DFT results

We ran hybrid DFT (HSE06) on BPSe4 (I222, #23) and found that its calculated min. direct gap is 1.69 eV.